r²SCAN gives O_i near the o-HfO$_2$(100)/a-SiO$_2$ interface (interface 1, 0.5 Å into a-SiO$_2$, bonds to 1 Hf + 1 O (q = +1) and to 1 Hf + 1 Si (q = -2)) (remark: one site in one model; the same calculation in HSE06 missed its lab check) a transition level above valence band of orthorhombic HfO2 (+1/-2) of 1.18 eV.